Computed values

formula; space group; functional; result
K3YAc2S6; No. 12; r2SCAN+rVV10; "me* along b 0.55 m_0; mn* at 14° to the bc-plane normal 0.59 m_0; me* at 14° from c 0.71 m_0"
Cs3Tm3NpS8; R-3m; r2SCAN+rVV10; in-plane (ab) electron effective mass 2.9 m_0
CoF2; Pbcn; r2SCAN+U; "c-axis electron effective mass 22 m_0; electron mass parallel to the a-axis 34 m_0"
OsBr2Cl6; No. 14; r2SCAN+rVV10; "c-axis electron effective mass 3.2 m_0; me* along b 5.1 m_0"
Bi3WO7; No. 5; r2SCAN+U; "effective electron mass at 2° to the a direction 1.1 m_0; me* along b 4.2 m_0; electron effective mass me* at 2° from the (001) normal 7.3 m_0"
C5H5NS; P21/c; r2SCAN+rVV10; "c-axis electron effective mass 1.6 m_0; me* along b 3.4 m_0; electron mass parallel to the a-axis 21 m_0"
Rb2TlMn2Cl7; No. 139; r2SCAN+U+rVV10; "in-plane (ab) electron effective mass 2.5 m_0; c-axis electron effective mass 9.2 m_0"
Cs2SF6; No. 164; r2SCAN; "in-plane (ab) electron effective mass 1.3 m_0; c-axis electron effective mass 3.4 m_0"
CrSiF6·4H2O; P21/c; r2SCAN+U+rVV10; effective electron mass at 16° to the a direction 36 m_0
Rb3CrV2O8; No. 164; r2SCAN+U; "in-plane (ab) electron effective mass 2.2 m_0; c-axis electron effective mass 37 m_0"
C16H8Ag2F6N2O4; No. 15; r2SCAN+rVV10; me* along b 1.2 m_0
K2TiP2; No. 72; r2SCAN+rVV10; "c-axis electron effective mass 1.5 m_0; electron mass parallel to the a-axis 2.6 m_0; me* along b 3.2 m_0"
CePu2O6; No. 164; r2SCAN; "in-plane (ab) electron effective mass 4.4 m_0; c-axis electron effective mass 14 m_0"
Rb3Mg2Cl7; I4/mmm; r2SCAN+rVV10; "in-plane (ab) electron effective mass 0.40 m_0; c-axis electron effective mass 0.54 m_0"
In2AlP3; I-4m2; r2SCAN; "in-plane (ab) electron effective mass 0.14 m_0; c-axis electron effective mass 0.24 m_0"
CsK(ClO4)2; R-3m; r2SCAN; "in-plane (ab) electron effective mass 0.57 m_0; c-axis electron effective mass 0.59 m_0"
C24H30N8O6S2; P-1; r2SCAN+rVV10; "effective electron mass at 5° to the a direction 6.0 m_0; effective mass of electrons at an angle of 3° to the crystallographic b axis 26 m_0"
ZnFeO(BO3); No. 26; r2SCAN+U; "electron mass parallel to the a-axis 20 m_0; c-axis electron effective mass 49 m_0"
tetragonal TlInTe2; I4/mcm; r2SCAN+rVV10; "in-plane (ab) electron effective mass 0.24 m_0; c-axis electron effective mass 0.15 m_0"
Tl5AcSe4; No. 12; r2SCAN+rVV10; "me* along b 0.25 m_0; electron effective mass me* at 17° from the (001) normal 0.28 m_0; effective electron mass at 17° to the a direction 0.60 m_0"
Cm2GeCl2; P-3m1; r2SCAN+rVV10; "in-plane (ab) electron effective mass 0.27 m_0; c-axis electron effective mass 0.98 m_0"
ScGa2Br5; No. 15; r2SCAN+rVV10; "me* along b 0.83 m_0; me* at 3° from c 1.2 m_0; mn* at 3° to the bc-plane normal 11 m_0"
V4O3F9; No. 5; r2SCAN+U; "effective electron mass at 3° to the a direction 14 m_0; me* along b 28 m_0"
CsYMnCl6; P312; r2SCAN+U+rVV10; "in-plane (ab) electron effective mass 4.2 m_0; c-axis electron effective mass 24 m_0"